Compound  Symmetry  Functional  Result
Pr2InGe2  P4/mbm  r2SCAN  abs. cross section per particle volume (small sphere in water, 400–700 nm) 13 μm²/μm³; abs. cross section per particle volume (small sphere in water, 700–1350 nm) 4.1 μm²/μm³
Li2O6TeZr  R3, no. 146  r2SCAN  V_zz at the Zr nucleus -1.31 ×10²¹ V/m²; EFG asymmetry parameter η at the Zr site 0.00; magnitude of C_Q(Zr) 5.56 MHz; highest ν_NQR(Zr) 1.67 MHz; V_zz at the Te nucleus -0.60 ×10²¹ V/m²; EFG asymmetry parameter η at the Te site 0.00
C12H22CdCl2N4S2  P-1, no. 2  r2SCAN+rVV10  ratio of bulk modulus to shear modulus 2.61; v_l 3.85 km s⁻¹; transverse acoustic velocity 1.94 km s⁻¹; Debye-averaged speed of sound 2.17 km s⁻¹; θ_Debye 297 K; minimum lattice thermal conductivity κ_min 0.90 W/(m K)
NpRb4S8Y3  R-3m, no. 166  r2SCAN+rVV10 shifted to the HSE06 gap  long-wavelength index of refraction 2.18; optical permittivity ε_opt 4.74; 589 nm refractive index 2.40; birefringence Δn at long wavelengths 0.168; birefringence Δn at 589 nm 0.377; direct absorption edge (α = 1 μm⁻¹) 1.91 eV